First-principles data

## InGaZnO4 (amorphous, low density, 4.75 g/cm³), In atom (neighbours O at 2.10, 2.13, 2.16, 2.25 and 2.39 Å; nearest metal Zn at 3.19 Å; 3.67 Å from the defect) at an O vacancy (charge +1; the missing O was bonded to 1 In, 1 Ga and 2 Zn; nearest metals Ga at 2.0 Å, In at 2.1 Å, Zn at 2.7 Å, Zn at 2.8 Å and In at 3.3 Å)
LAK on r2SCAN geometries results
remark: not checked against measurements; a learned potential made the glass; the isotropic part lacks core polarization; this form is never the stable one in HSE06
a_iso(¹¹⁵In): 696 MHz
smallest-magnitude principal value of the ¹¹⁵In hyperfine tensor: 663 MHz
¹¹⁵In HFCC (intermediate-magnitude principal component): 667 MHz
largest-magnitude eigenvalue of the In-115 hyperfine matrix: 756 MHz